Simulation summary

[DFT (LDA)] P21/c-phase Hf0.5Zr0.5O2 with 6.25% of the cation sites taken by Sc and 3.12% of the anion sites taken by H, fully relaxed, single Hf15Zr15Sc2O62H2 SQS (remark: not checked against measurements): shortest lattice parameter of the pseudocubic cell = 5.072 angstrom, middle pseudocubic lattice parameter = 5.143 angstrom, length of the longest pseudocubic cell edge = 5.232 angstrom
[RPBE on r²SCAN+rVV10 geometries] short-circuited RhAl/PbZr0.5Ti0.5O3/RhAl (001) heterostructure with Rh-terminated RhAl and with PbZr0.5Ti0.5O3 in the tetragonal P4mm phase, 16 cation planes thick, ending in (Zr,Ti)O2 below and PbO above, ordered alloy, CsCl-type RhAl strained to fit the film, abrupt single-domain model (remark: not checked against measurements; the electrode is strained by up to 5.2%; a band edge is near the Fermi level in r2SCAN+rVV10, so carriers may spill into the film): polarisation-induced change in mean electron barrier Δφ_n (both interfaces, up state minus down state) = 0.44 eV
[RPBE on r²SCAN geometries] aminated monoclinic HfO2(001), with 3.8 bridging NH2 and 3.8 bridging OH per nm², then modified (NH2 replaced by Cl: 0.9 per nm²), recoil ejection of HfCl from the surface, whole HfCl group kicked along the outward surface normal, 5 Hf–O bonds to the surface, group's Hf atom 2.54 Å below the topmost atom, 1.06 nm² cell, 0 K (remark: not checked against measurements): single-point removal energy of neutral HfCl with no geometry optimization = 17.97 eV
[transition-state theory on r²SCAN+rVV10] a single Ti adatom on W(110) under 3% of biaxial compression (remark: not checked against measurements): surface-diffusion hop rate per path, lowest-barrier direction, 25 °C = 65000 s⁻¹, surface-diffusion hop rate per path, lowest-barrier direction, 100 °C = 2.3e+06 s⁻¹, surface-diffusion hop rate per path, lowest-barrier direction, 250 °C = 1.3e+08 s⁻¹, surface-diffusion hop rate per path, lowest-barrier direction, 400 °C = 1.3e+09 s⁻¹
[harmonic transition-state theory on optB88-vdW//rev-vdW-DF2] reaction Ir(C2H4)2(Cp)* → Ir(C2H4)(Cp)* + C2H4* on Si-terminated IrSi(011) (axes b < a < c) (remark: the same calculation in rev-vdW-DF2 missed its lab check on barriers; the saddle has no imaginary mode on a rigid slab): log10 of the forward rate constant in s⁻¹ at 200 °C = 8.8, log10 of the forward rate constant in s⁻¹ at 300 °C = 10.0, log10 of the forward rate constant in s⁻¹ at 400 °C = 10.9, log10 of the reverse rate coefficient in s⁻¹ per surface site at 300 °C, for unit coverages of the reacting species = -0.2, log10 γ at 300 °C, γ = reaction probability per gas-surface collision = 0.0
[HISS] interstitial O near the a-ZrO2/a-Al2O3 interface, in a-ZrO2, 4.4 Å from interface 2, nearest neighbours 2 O + 1 Zr (q = +2) and 3 Zr (q = -2) (remark: one site in one model; shallow levels aren't counted; includes a wider rearrangement of the stack; the defect moves or rebonds away from this site; its depth differs with its charge): stable charge state at the VBM of amorphous ZrO2 = 2 e, stable charge state at the CBM of amorphous ZrO2 = -2 e
[optB88-vdW//rev-vdW-DF2] the reaction N2H4* → 2 NH2* on Mo(321) precovered with 2.7 CH2CHCH2 per nm², 1.11 nm² cell (remark: not checked against measurements; the layer rearranges into a higher form than its reference, and a lower one may exist): reaction energy for separately adsorbed reactants and products = -3.30 eV
[r²SCAN ΔSCF on r²SCAN+rVV10 geometries] hydroxylated (-111) face of monoclinic-phase ZrO2 bearing 4.5 bridging OH groups per square nanometer, C atom (in C4H13HfN2O; bonded to 3 H and N; one of 4 alike) of the adsorbed product of the step O-Hf(NMe2)3* + H2O → O-Hf(NMe2)2(OH)* + HNMe2 (earlier: Hf(NMe2)4 binds at O-H and loses NMe2 as HNMe2), at a coverage of 0.75/nm² (remark: not checked against measurements; the product may have lower forms): C 1s CLS referenced to C bonded to 3 H and N in free Hf(NMe2)4, average of 8 like atoms = -0.85 eV, initial-state term of the C 1s BE shift, ref. C bonded to 3 H and N in gaseous Hf(NMe2)4 (average of 8 such atoms) = 0.28 eV, final-state (screening) contribution to the C 1s core-level shift relative to C bonded to 3 H and N in gaseous Hf(NMe2)4, a mean over 8 such atoms = -1.13 eV
[r²SCAN+rVV10] uncovered (111) face of copper, surface Cu atom (bonded to H and 9 Cu; level with the adsorbate-free surface's top heavy atom; one of 2 alike) beside the adsorbed product of the step OH* → O* + H* (earlier: OH is adsorbed alone), at a coverage of 1.14/nm² (remark: the product may have lower forms): internuclear distance of the copper-hydrogen bond = 1.71 angstrom, shortest Cu–Cu bond = 2.47 angstrom, maximum Cu–Cu bond length = 2.55 angstrom
[r²SCAN ΔSCF on r²SCAN+rVV10 geometries] uncovered (111) face of rhodium, C atom (in C2H4; bonded to 2 H and C, and to Rh of the surface; one of 2 alike) of the adsorbed product of the step Et* → CH2=CH2* + H* (earlier: Et is adsorbed alone), at a coverage of 1.01/nm² (remark: not checked against measurements; the product may have lower forms): E_B(C 1s) + Φ(adsorbate-free surface) − E_B(C 1s, C bonded to 3 H and C in C2H6 gas) = -1.85 eV, C 1s BE shift due to initial-state effects (reference: C attached to 3 H and one other C in an isolated C2H6 molecule, after addition of the work function of the surface without adsorbate) = 1.87 eV, screening contribution to the C 1s binding energy shift with respect to C bound to 3 H and C in gaseous C2H6 (adsorbate-free surface work function added) = -3.72 eV
[TASK] Lu2Au2In (P4/mbm, #127) (remark: not checked against measurements; the lattice has imaginary phonons at 295 K in one or more functionals): areal ballistic conductance for transport normal to the (001) plane = 0.657 ×10¹⁵ S/m², areal ballistic conductance for transport normal to the (100) plane = 0.335 ×10¹⁵ S/m², areal ballistic conductance for transport normal to the (110) plane = 0.319 ×10¹⁵ S/m², areal ballistic conductance for transport normal to the (101) plane = 0.639 ×10¹⁵ S/m², areal ballistic conductance for transport normal to the (111) plane = 0.619 ×10¹⁵ S/m², ⟨G/A⟩ in the ballistic limit, averaged over all plane normals = 0.493 ×10¹⁵ S/m²
[r²SCAN on HSE06 geometries] α-Al2O3 (R-3c), La on Al's site next to a vacancy of O, charge +1, spin 1/2, about C1 symmetry, nucleus: O with 4 Al at 1.81 to 1.98 Å, 1.81 Å from the atom with the most spin: ¹⁷O NQCC = 2.32 MHz, net unpaired spin inside the atomic Voronoi polyhedron = 0.025 electrons